Simulation summary

trigonal Zn3MgO4 in P3m1, trigonal (+1.5% axial strain in the [0001] direction) was studied in rigid-ion Morse (force field), where its energy relative to the unstrained cell equals 0.750 meV/atom and its uniaxial stress, positive in tension equals 1.425 GPa. tetragonal In6ZrSc in P4/mmm, tetragonal was studied in PET-MAD-S 1.6 (machine-learned potential), where its shear modulus (Hill average) equals 21.69 GPa, its Young's modulus (Hill average) equals 58.42 GPa, its elastic constant C11 equals 94.38 GPa, its elastic constant C12 equals 42.55 GPa, its elastic constant C13 equals 53.19 GPa and its elastic constant C33 equals 86.06 GPa. Within DFT-r2SCAN, trigonal Sn7Ge3PbSi in P3m1, trigonal is found to have a density of states within about 0.4 eV of the Fermi level of 0.073 states/eV per atom, a highest zone-centre vibration of the computed cell of 306.2 cm⁻¹ and an energy of mixing from Sn7Ge3Si2 and Sn7Ge3Pb2 in the P3m1 structure of 4.196 meV/atom. monoclinic Ga2Mg4AsPN8 in Pm, monoclinic was studied in DFT-PBEsol, where its mean electronic relative permittivity equals 4.918 and its long-wavelength refractive index (mean over directions) equals 2.217.